Formula; Space group; Functional; Energy of mixing from Al2PAs and Ga2PAs in the P-4m2 structure [meV/atom]
GaAl3P2As2; Fmm2; DFT-PBE; 2.425